Computed values

Crystal & Space group & System & Functional & Remark & Formation energy [eV] \\
\hline
ScBi$_2$AlO$_6$ & R3 & neutral bismuth vacancy defect (Vac$_{\mathrm{Bi}}$) (site 2 of 2), relative to the pure elements, supercell of 30 atoms & PBEsol & doubtful & 5.76 \\
NbReSi & P31m & neutral silicon vacancy defect (Vac$_{\mathrm{Si}}$) (9-fold site), relative to the pure elements, supercell of 27 atoms & LAK & doubtful: it includes the strain energy of another functional's geometry & 1.75 \\
TiO2 & Fd-3m & neutral O vacancy, 24-atom cell, O-rich & PBE & - & 6.05 \\
LaRh$_3$B$_2$ & P6/mmm & neutral rhodium vacancy defect (Vac$_{\mathrm{Rh}}$), relative to the pure elements, supercell of 36 atoms & r2SCAN & - & 2.85 \\